Computed values

r2SCAN predicts that hydrogen interstitial defect in a-In-Sn-O, In/Sn = 5/1 (defect charge -1, H bridging two In at 1.83 and 2.03 Å, H to nearest O 2.29 Å) (remark: a learned potential made the glass; this method's wavenumbers just missed their lab check) has a frequency of the highest harmonic H mode of 1459 cm^-1 and a Bader charge on H of -0.41 e.
r2SCAN gives an H at an O vacancy site in amorphous In Si oxide with In and Si in the atomic ratio 14:1 (defect charge -1, H bridging two In at 1.87 and 2.00 Å, H to nearest O 2.63 Å) (remark: a learned potential made the glass; this method's wavenumbers just missed their lab check) a frequency of the highest harmonic H mode of 1278 cm^-1 and a Bader charge on H of -0.49 e.
r2SCAN gives hydrogen interstitial defect in a-In-Sb-O, In/Sb = 5/1 (charge state -1, H bonded to Sb (1.78 Å) and In (2.11 Å), closest O 2.42 Å away from H) (remark: a learned potential made the glass; this method's wavenumbers just missed their lab check) a frequency of the highest harmonic H mode of 1629 cm^-1 and a Bader charge on H of -0.42 e.
r2SCAN gives an H at an O vacancy site in amorphous Ga Sn oxide with Ga and Sn in the atomic ratio 1:1 (defect charge +1, H bridging two Ga at 1.61 and 1.82 Å, H to nearest O 2.48 Å) (remark: a learned potential made the glass; this method's wavenumbers just missed their lab check) a frequency of the highest harmonic H mode of 1866 cm^-1 and a Bader charge on H of -0.46 e.
r2SCAN gives one H substituting for O in amorphous In-Sn-Zn oxide (In:Sn:Zn = 4:1:1) (defect charge +1, H lying 2.63 Å from the closest O and bound to In at 2.16 and 2.20 Å and to Sn at 2.21 Å) (remark: a learned potential made the glass; this method's wavenumbers just missed their lab check) a frequency of the highest harmonic H mode of 950 cm^-1 and a Bader charge on H of -0.52 e.